1. monoclinic HfZrTaN$_3$ (space group C2/c, No. 15): hybrid DFT (HSE06) DOS within ~0.4 eV of E$_F$ 0.288 states/eV per atom, largest normal-mode wavenumber at the simulation cell's Brillouin-zone center 592.3 1/cm
2. cubic ScTiMn$_4$ (space group F$\bar{4}$3m, No. 216): MS1 (remark: doubtful) E$_f$ -0.07 eV atom⁻¹